{"compound": "La2IrPt3Si4", "space_group": "P-4m2", "system": "neutral C interstitial, 40-atom cell", "method": "r²SCAN", "DOS within ~0.4 eV of E_F [states/eV per atom]": 0.419}
{"compound": "CaCu2GaGe", "space_group": "Imm2, No. 44", "system": "neutral Cu antisite on the Ge site, 25-atom cell", "method": "r²SCAN+SOC", "DOS within ~0.4 eV of E_F [states/eV per atom]": 0.394}
{"compound": "hcp cobalt metal", "system": "substitutional Sb impurity, 1 in 36", "method": "r²SCAN", "DOS within ~0.4 eV of E_F [states/eV per atom]": 0.821, "spin polarization ratio near the Fermi energy [%]": -65.86, "largest local magnetic moment (spin contribution) [μ_B]": 1.868}
{"compound": "Mg4Ag3Sn", "space_group": "R-3m", "system": "neutral Sn vacancy, 32-atom cell", "method": "HSE", "DOS within ~0.4 eV of E_F [states/eV per atom]": 0.263}
{"compound": "Mg2PdNi", "space_group": "P4/mmm, No. 123", "method": "GGA-PBEsol", "DOS within ~0.4 eV of E_F [states/eV per atom]": 0.361}
{"compound": "Na2MgIrO4", "space_group": "P2/m", "method": "LDA", "DOS within ~0.4 eV of E_F [states/eV per atom]": 0.514, "largest local magnetic moment (spin contribution) [μ_B]": 0.004}
{"compound": "Zr2Ge3SiN8", "space_group": "Imm2, No. 44", "system": "neutral Ge vacancy (4-fold site), 28-atom cell", "method": "GGA-PBEsol", "DOS within ~0.4 eV of E_F [states/eV per atom]": 0.290}
{"compound": "HfTi7N4", "space_group": "Imm2", "method": "r²SCAN", "DOS within ~0.4 eV of E_F [states/eV per atom]": 0.461}
{"compound": "ZrPtPd2", "space_group": "P4/mmm, No. 123", "system": "Hf incorporated on the Zr sublattice, 1 in 8", "method": "r²SCAN", "remark": "doubtful: the average over energy may be far from the value at the Fermi level itself, and can even change the other way", "DOS within ~0.4 eV of E_F [states/eV per atom]": 0.457}
{"compound": "SnSi7", "space_group": "P2_1/m, No. 11", "system": "In incorporated on the Sn sublattice, 1 in 8", "method": "mBEEF", "DOS within ~0.4 eV of E_F [states/eV per atom]": 0.134}
{"compound": "BaCaGa2Si2", "space_group": "P6_3/mmc, No. 194", "method": "LDA", "DOS within ~0.4 eV of E_F [states/eV per atom]": 0.397}
{"compound": "TaMoRu2Ni2Si6", "space_group": "Cm, No. 8", "method": "r²SCAN", "DOS within ~0.4 eV of E_F [states/eV per atom]": 0.382, "E_mix (ref. TaRuNiSi3 and MoRuNiSi3, both R3m) [meV atom⁻¹]": 3.497}
{"compound": "Mg4Au3Cu", "space_group": "R-3m, No. 166", "system": "Pt incorporated on the Au sublattice (14-fold site), 1 in 12", "method": "GGA-PBEsol", "DOS within ~0.4 eV of E_F [states/eV per atom]": 0.277}
{"compound": "ZrTi2PdSi4", "space_group": "Pm, No. 6", "system": "Ge incorporated on the Si sublattice (next to 2 Pd, 2 Si and 4 Ti), 25% Ge", "method": "r²SCAN", "DOS within ~0.4 eV of E_F [states/eV per atom]": 0.465}
{"compound": "Ca3YPd4", "space_group": "P4/mmm", "method": "GGA-PBEsol", "DOS within ~0.4 eV of E_F [states/eV per atom]": 0.411}
{"compound": "MgAuIn", "space_group": "P-62m, No. 189", "method": "r²SCAN", "DOS within ~0.4 eV of E_F [states/eV per atom]": 0.296}
{"compound": "Y3AgIn5", "space_group": "P31m, No. 157", "system": "neutral In vacancy (9-fold site), 27-atom cell", "method": "HSE", "DOS within ~0.4 eV of E_F [states/eV per atom]": 0.376}
{"compound": "Mg2Pt6B", "space_group": "Fm-3m", "method": "LAK", "DOS within ~0.4 eV of E_F [states/eV per atom]": 0.481}
{"compound": "BaCrNiAs2", "space_group": "I-4m2, No. 119", "system": "neutral Cr antisite on the As site, 25-atom cell", "method": "GGA-PBEsol", "remark": "doubtful", "DOS within ~0.4 eV of E_F [states/eV per atom]": 0.616, "spin polarization ratio near the Fermi energy [%]": 17.95, "cell spin magnetic moment [μ_B]": 6.071, "largest local magnetic moment (spin contribution) [μ_B]": 2.366}
{"compound": "B2 MnRh", "system": "Au incorporated on the Rh sublattice, 1 in 16", "method": "SOGGA", "DOS within ~0.4 eV of E_F [states/eV per atom]": 0.752, "spin polarization ratio near the Fermi energy [%]": 61.86, "cell spin magnetic moment [μ_B]": 66.4, "largest local magnetic moment (spin contribution) [μ_B]": 3.489}
{"compound": "Ca2Au3Zn4Sn", "space_group": "C222, No. 21", "method": "WC", "DOS within ~0.4 eV of E_F [states/eV per atom]": 0.398}
{"compound": "Mg5In", "space_group": "Amm2, No. 38", "method": "vdW-DF", "DOS within ~0.4 eV of E_F [states/eV per atom]": 0.389}
{"compound": "CsCl-type VRu", "system": "Zn incorporated on the vanadium sublattice, 1 in 16", "method": "r²SCAN", "DOS within ~0.4 eV of E_F [states/eV per atom]": 1.273}
{"compound": "CoNi5S8", "space_group": "F-43m, No. 216", "system": "Se incorporated on the S sublattice (next to 4 Ni), 12.5% Se", "method": "r²SCAN", "DOS within ~0.4 eV of E_F [states/eV per atom]": 0.549}